{"compound": "AgCo3In2Ni2", "space_group": "R3m, rhombohedral", "method": "r²SCAN+rVV10", "net magnetic moment μ [μB/atom]": 0.78}
{"compound": "H6LiMnNa2", "space_group": "P-3m1, trigonal", "method": "LDA", "net magnetic moment μ [μB/atom]": 0.20}